Calculated properties

Crystal & Symmetry & System & Functional & Result \\
\hline
In4GaSn & P4/mmm & - & r²SCAN & NN In–In separation 3.03 angstrom; shortest In–Ga distance 3.15 angstrom; shortest In–Sn distance 3.26 angstrom \\
LaPt2In2 & I4/mmm & - & r²SCAN & number of 5d electrons per lanthanum atom in filled states 1.9; mean energy of the filled lanthanum 5d states measured from the Fermi level -2.61 eV; number of 4f electrons per lanthanum atom in filled states 0.2; mean energy of the filled lanthanum 4f states measured from the Fermi level -1.95 eV; number of 5d electrons per platinum atom in filled states 9.0; mean energy of the filled platinum 5d states measured from the Fermi level -3.32 eV \\
Sr2AuSi3 & Fmmm & - & r²SCAN & Drude plasma frequency 1.72 eV; root-mean-square Fermi velocity 4.94 ×10⁵ m/s; ρ·λ 82.4 ×10⁻¹⁶ Ω m²; lowest Drude plasma frequency 1.33 eV; largest intraband plasma frequency 2.04 eV; electrical resistivity times electron mean free path (ρ·λ) for transport along the best axis 60.7 ×10⁻¹⁶ Ω m² \\
low-temperature orthorhombic La2NiO4 & - & - & r2SCAN+U & ratio of bulk modulus to shear modulus 2.00; longitudinal wave velocity 5.80 km s⁻¹; shear-wave speed cs 3.18 km s⁻¹; mean sound speed 3.55 km s⁻¹; Debye temperature 442 K; minimum lattice thermal conductivity 1.2 W m-1 K-1 \\
Mg2Ru5SiP2 & P4/mbm & - & r²SCAN & absorption cross section per particle volume (C_abs/V) for a small sphere immersed in water, 400 to 700 nm 13 μm²/μm³; absorption cross section per particle volume (C_abs/V) for a small sphere immersed in water, 700 to 1350 nm 8.3 μm²/μm³ \\
TlNpCl5 & C2/c & 237Np Mössbauer spectrum & r²SCAN & Np Mössbauer isomer shift with respect to NpAl2 -3 mm/s \\
Rb2NaCaCl5 & Cmcm & - & r2SCAN+rVV10 & ΔE_hull 33 meV/atom; energy of cohesion 3.71 eV atom⁻¹; mass density 2.70 g/cm³ \\
SrY2Zn6 & P6/mmm & - & r²SCAN & G-modulus 25.3 GPa; E 66.5 GPa; Poisson ratio 0.31; mass density 5.72 g/cm³; bulk modulus B 55.5 GPa; Ranganathan–Ostoja-Starzewski anisotropy index 0.69 \\
Nb4GaC2S & P-6m2 & - & r²SCAN & lightness (L*) 75; a* (CIELAB colour) 0.00; color parameter b* 1; C* (CIELAB color) 1 \\
Nd3Si2O8Cl & C2/c & - & r²SCAN & electron effective mass along [010] 0.56 m_0; electron mass in a direction 8° away from the perpendicular to the b–c plane 1.5 m_0; conduction-band effective mass at 8° from the c axis 2.9 m_0 \\
Rb2PdI4 & P4/mmm & - & r2SCAN+rVV10 shifted to the HSE06 gap & calculated absorption onset energy minus bandgap 1.05 eV; direct absorption onset at α = 10 μm⁻¹ 2.94 eV; direct optical absorption coefficient α at λ = 589 nm 0.00 per μm; ideal solar cell efficiency for a 0.5 μm thick absorber with direct absorption only 4.8 % \\
Bi3SiO7 & P6_3 & - & HSE06 & calculated Eg (one spin channel) 4.43 eV \\
Y3Ni7Ge4 & C2/m & - & r²SCAN & absorption cross section per particle volume (C_abs/V) for a small sphere immersed in water, 400 to 700 nm 19 μm²/μm³; absorption cross section per particle volume (C_abs/V) for a small sphere immersed in water, 700 to 1350 nm 5.8 μm²/μm³ \\
Hf3Rh2CuAl3 & P-62m & - & r²SCAN & modulus of the aluminum nuclear quadrupole coupling e²Qq/h 5.77 MHz; highest Al NQR frequency 1.54 MHz \\
AgCd2GaSe4 & I-42m & - & r2SCAN+SOC & valence-band spin-orbit splitting ΔSO 0.27 eV; valence-band spin splitting 23 meV; k-linear spin-splitting coefficient of the valence band 0.34 eV Å; conduction-band spin splitting 0.00 meV; spin-splitting coefficient αCB 0.05 eV Å \\
Mg2NbIr3 & Cmmm & - & r²SCAN & B0 187 GPa \\
Zr2AuAl2 & P4/mbm & - & r²SCAN & bare intraband plasma frequency ħω_p 2.46 eV; minimum unscreened plasma energy over polarizations 1.66 eV; ħω of the lowest plasmon 14.66 eV; solar absorptance of an opaque sample 48 %; visible transmittance T_vis at a film thickness of 10 nm 20 %; width of the energy range where the principal components of Re ε differ in sign 0.15 eV \\
La2IrIn & Cmcm & - & r²SCAN & Im ε_inter at ħω = 0.5 eV 63; Im ε_inter at ħω = 0.75 eV 42; Im ε_inter at ħω = 1 eV 31; Im ε_inter at ħω = 1.25 eV 25; Im ε_inter at ħω = 1.5 eV 18; Im ε_inter at ħω = 2 eV 12 \\
Ca2IrInN & P4/mmm & - & r²SCAN & width of the energy range where the principal components of Re ε differ in sign 0.00 eV; avg. Im ε_inter for λ from 800 to 2500 nm 18 \\
FeCoGaGe & F-43m & - & r²SCAN & number of 3d electrons per iron atom in filled states 7.0; mean energy of the filled iron 3d states measured from the Fermi level -2.03 eV; number of 3d electrons per cobalt atom in filled states 8.1; mean energy of the filled cobalt 3d states measured from the Fermi level -1.88 eV; number of 4s electrons per gallium atom in filled states 1.1; mean energy of the filled gallium 4s states measured from the Fermi level -7.88 eV \\
BaCaAu4 & P6/mmm & - & r²SCAN & Bader partial charge averaged over Ba sites 1.39 e; Bader partial charge averaged over Ca sites 1.46 e; Bader partial charge averaged over Au sites -0.71 e \\
Ba3YbRuIrO9 & P6_3mc & 193Ir Mössbauer spectrum & r²SCAN & Ir isomer shift relative to Ir metal -0.57 mm/s \\
Y5RhS4 & I4/mmm & - & r²SCAN & average Bader volume of Y 15.3 Å³; average Bader volume of Rh 31.1 Å³; average Bader volume of S 27.2 Å³ \\
Sc2ZrZn2 & Cmcm & - & r²SCAN & 3d-projected local density of states at the Fermi level per eV per scandium atom 1.05; 4d-projected local density of states at the Fermi level per eV per zirconium atom 1.30; 3d-projected local density of states at the Fermi level per eV per zinc atom 0.021 \\